tetragonal CoPtAl$_2$ [P4/mmm, #123] / r²SCAN / saturation magnetic polarisation J$_s$ 0.20 T / spin polarization of the density of states at the Fermi level 22 %
tetragonal Sr$_2$FeZrO$_6$ [P4/mmm, #123] / r²SCAN+U / saturation magnetic polarisation J$_s$ 0.36 T / spin polarization of the density of states at the Fermi level 100 %
CaBiMn2O6 [Pmn21] / r²SCAN+U / saturation magnetic polarisation J$_s$ 0.73 T / spin polarization of the density of states at the Fermi level 100 %
monoclinic RbCuPuBr$_6$ [C2/c, #15] / r²SCAN+U+rVV10 / saturation magnetic polarisation J$_s$ 0.15 T / spin polarization of the density of states at the Fermi level 100 %
hexagonal NiTa$_4$S$_8$ [P6$_3$/mmc, #194] / r²SCAN / saturation magnetic polarisation J$_s$ 0.090 T / spin polarization of the density of states at the Fermi level 9 %
AgPuSe2 [P-421m] / r²SCAN+rVV10 / saturation magnetic polarisation J$_s$ 0.57 T
Y12ZrIn3 [P4/mmm] / r²SCAN / saturation magnetic polarisation J$_s$ 0.079 T / spin polarization of the density of states at the Fermi level 55 %
Ti6MoFe5 [Immm] / r²SCAN / saturation magnetic polarisation J$_s$ 0.16 T / spin polarization of the density of states at the Fermi level -26 %
hexagonal (NH$_4$)$_2$MnF$_6$ [P6$_3$mc, #186] / r²SCAN+U+rVV10 / saturation magnetic polarisation J$_s$ 0.26 T
triclinic RbAu$_2$F$_8$ [P-1, #2] / r²SCAN / saturation magnetic polarisation J$_s$ 0.067 T / spin polarization of the density of states at the Fermi level -99 %
tetragonal CaCo$_4$B$_4$ [P4$_2$/n, #86] / r²SCAN / saturation magnetic polarisation J$_s$ 0.12 T / spin polarization of the density of states at the Fermi level -12 %
orthorhombic V$_8$Ga [Fmmm, #69] / r²SCAN / saturation magnetic polarisation J$_s$ 0.14 T / spin polarization of the density of states at the Fermi level -12 %